An H atom (neighbours Ga at 1.58 Å (which has 3 O), In at 2.13 Å (4 O); nearest O at 2.59 and 2.79 Å) at an O vacancy holding one H (charge 0; as H on metal; the missing O was bonded to 1 In and 2 Ga; nearest metals Ga at 1.7 Å, In at 2.3 Å, Ga at 2.5 Å, Ga at 3.5 Å and Zn at 3.6 Å) in a-InGaZnO4 (low density, 5.53 g/cc) was studied in r²SCAN (remark: a learned potential made the glass; it may ionize in a larger cell; this form is never the stable one in HSE06), where its s-orbital spin population in the atom's PAW sphere equals 0.014 electrons.